First-principles data

PBEsol predicts that a (001)-oriented triclinic Ti4Nb2Mo surface (space group P-1, no. 2) (6.0 Å thick film) has a specific surface energy of 2.32 J m⁻². PET-MAD-S 1.6 (machine-learned potential) gives a (100)-oriented tetragonal YAu2Ga2 surface (space group P4/nmm, no. 129) (8.5 Å thick film) (remark: doubtful: the cells may differ in a second way, such as a distortion that only some of them made, so their differences needn't come from the stated change) a specific surface energy of 1.22 J m⁻². PET-OMat-S (machine-learned potential) gives Co substituting for Mn in Mn2B (space group I4/mcm) (1 in 16) a substitution energy of 0.42 eV. r2SCAN+rVV10 predicts that a neutral Mo self-interstitial in tetragonal Fr2MoOCl5 (space group I4mm, no. 107) (36-atom supercell) (remark: doubtful: the moment doesn't fit the electron count, so bands are partly filled on this k-mesh) has a net spin magnetisation per cell of 6.136 μ_B and a maximum local spin moment of 1.971 μ_B.